Calculated properties

Calculations on the complex formed by a sodium dopant on a magnesium site and a titanium dopant on a magnesium site in MgO (q = 0, S = 1/2, approximate Cs symmetry) with r2SCAN on HSE06 geometries yield a net spin on all the Mg atoms of 0.01 electrons, a net spin on all the Na atoms of 0.00 electrons, a net spin on all the O atoms of 0.10 electrons and a net spin on all the Ti atoms of 0.88 electrons.